DFT results

[DFT-PBEsol] LiSb3O8 in P21/c, neutral Li vacancy, 48-atom cell, from the pure elements: ΔEf = 5.93 eV
[WC] VCdI₄, 2D sheet: largest atomic spin magnetic moment = 2.977 Bohr magnetons
[HSEsol] MnTa₂F₁₂, neutral F vacancy (V_{F}) (site 6 of 6) in a sheet, 30-atom simulation cell: computed largest energy gap near the Fermi level = 2.769 eV, computed ε(lowest unoccupied) − ε(highest occupied) = 2.769 eV, total magnetization of the cell = 11 Bohr magnetons, largest atomic spin magnetic moment = 4.656 Bohr magnetons
[DFT-PBEsol] CuPd₇Ag₁₀ in Cm, #8, intermediate pair: average DOS within approximately ±0.4 eV of the Fermi level = 0.409 states/eV per atom
[r2SCAN+D3(BJ)] Nb₄ZnSnC₂(112̄0) surface in P6̄m2, #187, d_slab = 7.9 Å: WF = 3.73 eV
[DFT-HSE06] GaAlBAs3 in Imm2, (100) surface, 11.3 Å film: avg. NN distance rNN = 2.264 Å, separation of the film's two opposite outermost atomic planes = 10.14 Å, closest atom–atom distance = 2.041 Å
[vdW-DF2] La₂Ti₂O₇ (lanthanum dititanate) in C2/m, #12, (110) surface, d_slab = 5.8 Å: electron affinity χ = 3.07 eV
[HSEsol] Pd13Sn2 in P-1, (010) surface, 11.9 Å film: average DOS within approximately ±0.2 eV of the Fermi level = 0.617 states/eV per atom